{"compound": "NaCaP3O9", "space_group": "P-1, no. 2", "method": "r2SCAN shifted to the HSE06 gap", "absorption threshold for vertical transitions at α = 1 μm⁻¹ [eV]": 8.20, "calculated absorption onset relative to the band gap [eV]": 0.66, "absorption threshold for vertical transitions at α = 10 μm⁻¹ [eV]": 9.30, "α_dir(589 nm) [per μm]": 0.00, "ideal solar cell efficiency for a 0.5 μm thick absorber with direct absorption only [%]": 0.0}
{"compound": "Na2MgCuH5", "space_group": "Cmc2_1, no. 36", "method": "r2SCAN shifted to the HSE06 gap", "absorption threshold for vertical transitions at α = 1 μm⁻¹ [eV]": 4.12, "calculated absorption onset relative to the band gap [eV]": 0.37, "absorption threshold for vertical transitions at α = 10 μm⁻¹ [eV]": 4.19, "α_dir(589 nm) [per μm]": 0.00, "ideal solar cell efficiency for a 0.5 μm thick absorber with direct absorption only [%]": 0.0}
{"compound": "K3Ba2US6", "space_group": "C2/m, no. 12", "method": "r2SCAN+rVV10 shifted to the HSE06 gap", "absorption threshold for vertical transitions at α = 1 μm⁻¹ [eV]": 3.31, "calculated absorption onset relative to the band gap [eV]": 0.51, "absorption threshold for vertical transitions at α = 10 μm⁻¹ [eV]": 3.58, "α_dir(589 nm) [per μm]": 0.00, "ideal solar cell efficiency for a 0.5 μm thick absorber with direct absorption only [%]": 2.4}
{"compound": "BaAlF5", "space_group": "P2_12_12_1, no. 19", "method": "r2SCAN shifted to the HSE06 gap", "absorption threshold for vertical transitions at α = 1 μm⁻¹ [eV]": 10.17, "calculated absorption onset relative to the band gap [eV]": 0.16, "absorption threshold for vertical transitions at α = 10 μm⁻¹ [eV]": 10.92, "α_dir(589 nm) [per μm]": 0.00, "ideal solar cell efficiency for a 0.5 μm thick absorber with direct absorption only [%]": 0.0}
{"compound": "BaSeO3", "space_group": "P2_1/c, no. 14", "method": "r2SCAN shifted to the HSE06 gap", "absorption threshold for vertical transitions at α = 1 μm⁻¹ [eV]": 5.62, "calculated absorption onset relative to the band gap [eV]": 0.02, "absorption threshold for vertical transitions at α = 10 μm⁻¹ [eV]": 6.08, "α_dir(589 nm) [per μm]": 0.00, "ideal solar cell efficiency for a 0.5 μm thick absorber with direct absorption only [%]": 0.0}
{"compound": "CaCdP2O7", "space_group": "P-1, no. 2", "method": "r2SCAN shifted to the HSE06 gap", "absorption threshold for vertical transitions at α = 1 μm⁻¹ [eV]": 6.64, "calculated absorption onset relative to the band gap [eV]": 0.90, "absorption threshold for vertical transitions at α = 10 μm⁻¹ [eV]": 7.53, "α_dir(589 nm) [per μm]": 0.00, "ideal solar cell efficiency for a 0.5 μm thick absorber with direct absorption only [%]": 0.0}
{"compound": "Ba2OF2", "space_group": "P4_2/mcm, no. 132", "method": "r2SCAN shifted to the HSE06 gap", "absorption threshold for vertical transitions at α = 1 μm⁻¹ [eV]": 3.70, "calculated absorption onset relative to the band gap [eV]": 0.09, "absorption threshold for vertical transitions at α = 10 μm⁻¹ [eV]": 4.34, "α_dir(589 nm) [per μm]": 0.00, "ideal solar cell efficiency for a 0.5 μm thick absorber with direct absorption only [%]": 0.5}
{"compound": "CaCd(OH)2Cl2", "space_group": "P3m1", "method": "r2SCAN+rVV10 shifted to the HSE06 gap", "absorption threshold for vertical transitions at α = 1 μm⁻¹ [eV]": 5.09, "calculated absorption onset relative to the band gap [eV]": 0.18, "absorption threshold for vertical transitions at α = 10 μm⁻¹ [eV]": 5.78, "α_dir(589 nm) [per μm]": 0.00, "ideal solar cell efficiency for a 0.5 μm thick absorber with direct absorption only [%]": 0.0}
{"compound": "LiYb2F7", "space_group": "Cmm2", "method": "r2SCAN shifted to the HSE06 gap", "absorption threshold for vertical transitions at α = 1 μm⁻¹ [eV]": 6.67, "calculated absorption onset relative to the band gap [eV]": 0.11, "absorption threshold for vertical transitions at α = 10 μm⁻¹ [eV]": 6.67, "α_dir(589 nm) [per μm]": 0.00, "ideal solar cell efficiency for a 0.5 μm thick absorber with direct absorption only [%]": 0.0}
{"compound": "ordered Sr3.5Ca0.5PdO6", "space_group": "R32, no. 155", "method": "r2SCAN shifted to the HSE06 gap", "absorption threshold for vertical transitions at α = 1 μm⁻¹ [eV]": 3.72, "calculated absorption onset relative to the band gap [eV]": 0.28, "absorption threshold for vertical transitions at α = 10 μm⁻¹ [eV]": 3.99, "α_dir(589 nm) [per μm]": 0.00, "ideal solar cell efficiency for a 0.5 μm thick absorber with direct absorption only [%]": 0.6}
{"compound": "ordered Ba0.5Ca0.5F2", "space_group": "P4/mmm, no. 123", "method": "r2SCAN shifted to the HSE06 gap", "absorption threshold for vertical transitions at α = 1 μm⁻¹ [eV]": 8.52, "calculated absorption onset relative to the band gap [eV]": 0.31, "absorption threshold for vertical transitions at α = 10 μm⁻¹ [eV]": 10.24, "α_dir(589 nm) [per μm]": 0.00, "ideal solar cell efficiency for a 0.5 μm thick absorber with direct absorption only [%]": 0.0}
{"compound": "triclinic RbNbO3", "method": "r2SCAN shifted to the HSE06 gap", "absorption threshold for vertical transitions at α = 1 μm⁻¹ [eV]": 5.11, "calculated absorption onset relative to the band gap [eV]": 0.04, "absorption threshold for vertical transitions at α = 10 μm⁻¹ [eV]": 5.47, "α_dir(589 nm) [per μm]": 0.00, "ideal solar cell efficiency for a 0.5 μm thick absorber with direct absorption only [%]": 0.0}
{"compound": "C2H2O4Pb", "space_group": "P2_12_12_1, no. 19", "method": "r2SCAN shifted to the HSE06 gap + spin-orbit coupling", "absorption threshold for vertical transitions at α = 1 μm⁻¹ [eV]": 5.00, "calculated absorption onset relative to the band gap [eV]": 0.13, "absorption threshold for vertical transitions at α = 10 μm⁻¹ [eV]": 5.24, "α_dir(589 nm) [per μm]": 0.00, "ideal solar cell efficiency for a 0.5 μm thick absorber with direct absorption only [%]": 0.0}
{"compound": "C14H12F2MgO6", "space_group": "P2_1/c, no. 14", "method": "r2SCAN+rVV10 shifted to the HSE06 gap", "absorption threshold for vertical transitions at α = 1 μm⁻¹ [eV]": 4.89, "calculated absorption onset relative to the band gap [eV]": 0.05, "absorption threshold for vertical transitions at α = 10 μm⁻¹ [eV]": 4.94, "α_dir(589 nm) [per μm]": 0.00, "ideal solar cell efficiency for a 0.5 μm thick absorber with direct absorption only [%]": 0.0}
{"compound": "Mn2InTaO6", "space_group": "R3, no. 146", "method": "r2SCAN+U shifted to the HSE06 gap", "absorption threshold for vertical transitions at α = 1 μm⁻¹ [eV]": 4.02, "calculated absorption onset relative to the band gap [eV]": 0.30, "absorption threshold for vertical transitions at α = 10 μm⁻¹ [eV]": 4.45, "α_dir(589 nm) [per μm]": 0.00, "ideal solar cell efficiency for a 0.5 μm thick absorber with direct absorption only [%]": 0.1}
{"compound": "Na2La2Ti3O10", "space_group": "I4/mmm, no. 139", "method": "r2SCAN shifted to the HSE06 gap", "absorption threshold for vertical transitions at α = 1 μm⁻¹ [eV]": 4.28, "calculated absorption onset relative to the band gap [eV]": 0.62, "absorption threshold for vertical transitions at α = 10 μm⁻¹ [eV]": 4.78, "α_dir(589 nm) [per μm]": 0.00, "ideal solar cell efficiency for a 0.5 μm thick absorber with direct absorption only [%]": 0.1}
{"compound": "Na4Er3InO8", "space_group": "R-3m, no. 166", "method": "r2SCAN shifted to the HSE06 gap", "remark": "4f levels left out", "absorption threshold for vertical transitions at α = 1 μm⁻¹ [eV]": 4.60, "calculated absorption onset relative to the band gap [eV]": 0.06, "absorption threshold for vertical transitions at α = 10 μm⁻¹ [eV]": 5.45, "α_dir(589 nm) [per μm]": 0.00, "ideal solar cell efficiency for a 0.5 μm thick absorber with direct absorption only [%]": 0.0}
{"compound": "Ni4B2S6O25", "space_group": "P-3", "method": "r2SCAN+U shifted to the HSE06 gap", "absorption threshold for vertical transitions at α = 1 μm⁻¹ [eV]": 5.72, "calculated absorption onset relative to the band gap [eV]": 0.18, "absorption threshold for vertical transitions at α = 10 μm⁻¹ [eV]": 5.98, "α_dir(589 nm) [per μm]": 0.00, "ideal solar cell efficiency for a 0.5 μm thick absorber with direct absorption only [%]": 0.0}
{"compound": "Zn2MnWO6", "space_group": "R3, no. 146", "method": "r2SCAN+U shifted to the HSE06 gap", "absorption threshold for vertical transitions at α = 1 μm⁻¹ [eV]": 3.13, "calculated absorption onset relative to the band gap [eV]": 0.00, "absorption threshold for vertical transitions at α = 10 μm⁻¹ [eV]": 3.31, "α_dir(589 nm) [per μm]": 0.00, "ideal solar cell efficiency for a 0.5 μm thick absorber with direct absorption only [%]": 3.2}
{"compound": "C14H10N2O6V", "space_group": "P-1, no. 2", "method": "r2SCAN+rVV10 shifted to the HSE06 gap", "absorption threshold for vertical transitions at α = 1 μm⁻¹ [eV]": 3.56, "calculated absorption onset relative to the band gap [eV]": 0.18, "absorption threshold for vertical transitions at α = 10 μm⁻¹ [eV]": 4.75, "α_dir(589 nm) [per μm]": 0.00, "ideal solar cell efficiency for a 0.5 μm thick absorber with direct absorption only [%]": 1.0}
{"compound": "LaGa(PO4)2", "space_group": "P-3, no. 147", "method": "r2SCAN shifted to the HSE06 gap", "absorption threshold for vertical transitions at α = 1 μm⁻¹ [eV]": 7.46, "calculated absorption onset relative to the band gap [eV]": 0.19, "absorption threshold for vertical transitions at α = 10 μm⁻¹ [eV]": 7.59, "α_dir(589 nm) [per μm]": 0.00, "ideal solar cell efficiency for a 0.5 μm thick absorber with direct absorption only [%]": 0.0}
{"compound": "Rb2MgSnSe4", "space_group": "I-42m", "method": "r2SCAN+rVV10 shifted to the HSE06 gap", "absorption threshold for vertical transitions at α = 1 μm⁻¹ [eV]": 2.98, "calculated absorption onset relative to the band gap [eV]": 0.03, "absorption threshold for vertical transitions at α = 10 μm⁻¹ [eV]": 3.38, "α_dir(589 nm) [per μm]": 0.00, "ideal solar cell efficiency for a 0.5 μm thick absorber with direct absorption only [%]": 4.7}
{"compound": "LiZr(CO3)(PO4)", "space_group": "P2_1, no. 4", "method": "r2SCAN shifted to the HSE06 gap", "absorption threshold for vertical transitions at α = 1 μm⁻¹ [eV]": 6.38, "calculated absorption onset relative to the band gap [eV]": 0.10, "absorption threshold for vertical transitions at α = 10 μm⁻¹ [eV]": 6.86, "α_dir(589 nm) [per μm]": 0.00, "ideal solar cell efficiency for a 0.5 μm thick absorber with direct absorption only [%]": 0.0}
{"compound": "RbC2N3", "space_group": "P2_1/c, no. 14", "method": "r2SCAN shifted to the HSE06 gap", "absorption threshold for vertical transitions at α = 1 μm⁻¹ [eV]": 5.15, "calculated absorption onset relative to the band gap [eV]": 0.21, "absorption threshold for vertical transitions at α = 10 μm⁻¹ [eV]": 5.15, "α_dir(589 nm) [per μm]": 0.00, "ideal solar cell efficiency for a 0.5 μm thick absorber with direct absorption only [%]": 0.0}